Calculated properties

| Formula | System | Functional | Remark | Encounter complex energy relative to the infinitely separated molecule and glass [eV] |
|---|---|---|---|---|
| amorphous-phase GeSe | reaction Ge-Ge + HF → Ge-F + H-Ge of one molecule with one Ge-Ge bond, cleaving one typical 2.5 Å bond, attacked Ge center with 2 Se and 2 Ge ligands, leaving Ge with 2 Se and 2 Ge, angles to the bond at the leaving atom 92°, 99° and 144° | rev-vdW-DF2 on r2SCAN+rVV10 geometries | not checked against measurements; a learned potential made the glass | -0.45 |
| borophosphosilicate glass with three B and two P to 14 Si (modelled as Si28B6P4O75) | reaction Si-O + CH3OH → Si-OCH3 + H-O of one molecule with one Si-O bond, at one 1.6 Å bond picked as typical, with the attacked Si bonded to 4 O, and the leaving O to 2 Si at an angle of 138° to the bond | r2SCAN on r2SCAN+rVV10 geometries | not checked against measurements; the glass is a bond-switching model | 0.51 |
| borosilicate glass (BSG) with 4 B atoms per 15 Si atoms (Si₃₀B₈O₇₂ cell) | reaction B-O + H2 → B-H + H-O of one molecule with one B-O bond, one typical site, d(B–O) = 1.36 Å, ∠B–O–Si = 125°, attacked B coordination 3 O, leaving O coordination 1 B + 1 Si | r2SCAN on r2SCAN+rVV10 geometries | not checked against measurements; the glass is a bond-switching model | -0.04 |
| amorphous-phase As₂Se₃ | reaction As-As + H2 → As-H + H-As of one molecule with one As-As bond, d(As–As) = 2.54 Å, site selected for a low-lying TS, attacked As (2 Se + 1 As), leaving As (2 Se + 1 As, at 84° and 99° to the bond) | r2SCAN on r2SCAN+rVV10 geometries | not checked against measurements; a learned potential made the glass | 0.06 |
| amorphous-phase GeSe₂ | reaction Ge-Se + H2O → Ge-OH + H-Se of one molecule with one Ge-Se bond, a single typical 2.4 Å bond between the attacked Ge (bound to 4 Se) and the leaving Se (bound to 2 Ge, bond angle 101°) | PBE0-D3(BJ) on r2SCAN+rVV10 geometries | not checked against measurements; a learned potential made the glass | -0.36 |
| Si-rich a-SiN:H with 13 at.% H (Si₅₂N₅₆H₁₆ model) | reaction Si-H + NH3 → Si-NH2 + H2 of one molecule with one Si-H bond, at one 1.49 Å bond picked for a low product, with the attacked Si bonded to 1 H, 2 N and 1 Si, and the leaving H to 1 Si | r2SCAN on r2SCAN+rVV10 geometries | not checked against measurements; the glass is a bond-switching model | -0.21 |
| H-free amorphous silicon oxycarbide with 9 at.% C (Si₄₂C₁₀O₆₄ model) | reaction Si-O + HBr → Si-Br + H-O of one molecule with one Si-O bond, for one 1.68 Å Si–O bond selected for low transition-state energy, attacked Si coordinated by 3 O and 1 C, leaving O by 2 Si, Si–O–Si angle 125° | PBE0-D3(BJ) on r2SCAN+rVV10 geometries | not checked against measurements; the glass is a bond-switching model | -0.54 |
| amorphous-phase GeS₂ | reaction Ge-S + H2S → Ge-SH + H-S of one molecule with one Ge-S bond, a single typical 2.22 Å bond between the attacked Ge (bound to 4 S) and the leaving S (bound to 2 Ge, bond angle 106°) | r2SCAN+rVV10 | not checked against measurements; a learned potential made the glass | -0.42 |